Simulation summary

* Y₃MgNi₂Bi₄ (space group R3m): HSE06+D3 density ρ 8.65 g cm⁻³, energy relative to competing phases 45 meV per atom
* Ca₂Al₂SiO₇ (space group Cc): r2SCAN density ρ 2.97 g cm⁻³, energy relative to competing phases 70 meV per atom, energy of cohesion 6.24 eV/atom; vs expt.: Ca2Al2SiO7 (gehlenite, P-421m): density 3.038 g/cm³ (298 K, specific gravity)